crystal & system & method & remark & net s spin on the atom (in its PAW sphere) [electrons] & net p spin on the atom (in its PAW sphere) [electrons] & net d spin on the atom (in its PAW sphere) [electrons] \\
\hline
amorphous InGaZnO4 of low density (5.24 g/cm³) & In atom (neighbours O at 2.11, 2.12, 2.12, 2.22 and 2.24 Å; nearest metal Ga at 3.35 Å; 4.34 Å from the defect) at an O vacancy (charge +1; the missing O was bonded to 1 In, 1 Ga and 2 Zn; nearest metals In at 1.9 Å, Zn at 2.3 Å, Zn at 2.4 Å, Ga at 2.7 Å and Zn at 3.6 Å) & LAK on r²SCAN geometries & a learned potential made the glass; this form is never the stable one in HSE06 & 0.002 & 0.000 & 0.000 \\
amorphous Ga-Zn oxide (Ga:Zn = 1:2) & Zn atom (neighbours O at 1.92, 2.01 and 2.03 Å; H at 1.61 Å; nearest metal Zn at 2.78 Å; 1.61 Å from the defect) at an O vacancy holding one H (charge 0; as H on metal; the missing O was bonded to 1 Ga and 3 Zn; nearest metals Ga at 2.0 Å, Zn at 2.0 Å, Zn at 2.3 Å, Zn at 2.6 Å and Ga at 3.5 Å) & HSE06 on r²SCAN geometries & a learned potential made the glass; this form is never the stable one in HSE06 & 0.006 & 0.006 & 0.002 \\
amorphous Ga-Zn-O with Ga:Zn = 1:1 & Zn atom (neighbours O at 1.88, 1.90, 2.05 and 2.23 Å; nearest metal Zn at 3.01 Å; 3.4 Å from the defect) at an O vacancy holding one H (charge 0; as H on metal; the missing O was bonded to 2 Ga and 1 Zn; nearest metals Zn at 1.8 Å, Ga at 1.9 Å, Zn at 2.5 Å, Ga at 2.8 Å and Ga at 3.3 Å) & LAK on r²SCAN geometries & a learned potential made the glass; this form is never the stable one in HSE06 & 0.002 & 0.001 & 0.002 \\